We ran RPBE//r2SCAN+rVV10 on the ligand transfer O* + CH3COCl → O-CO(CH3)* + Cl*, which hands Cl to a top Si atom (originally bonded to 4 O) on amorphous SiO2 bearing 1.4 free OH groups per nm² (in-plane supercell area: 1.45 nm2) (remark: not checked against measurements; a higher saddle may lie on the way; a lower path may exist; one patch of a glass that a learned potential made; the barrier may be largely the molecule's release from another site; the site is in a strained three-membered ring; the surface is metastable, as it has a lower form) and found that its E_a from the adsorbed state is 1.79 eV, its transition-state energy relative to the separated reactants is 1.67 eV and its reverse activation barrier, E_a,rev is 2.06 eV.